HSE06 hybrid DFT predicts that an O vacancy holding one H in amorphous InGaZnO4 (cooled at 270 K/ps) (mean over 4 sites with 1 In + 1 Ga + 2 Zn around the site) (remark: a learned potential made the glass; not checked against measurements; the RPA puts such levels lower in energy; leaves out sites that trap nothing; some of its traps are shallow in r2SCAN, and may ionise in a larger cell) has an EC − ε(+1/-1) after any downhill hop in each charge state of -0.83 eV.